When ZnIn2SnO6 [R3] is calculated with HSE06 with spin-orbit coupling where it matters, over all directions, the effective mass of electrons is 0.23 mₑ.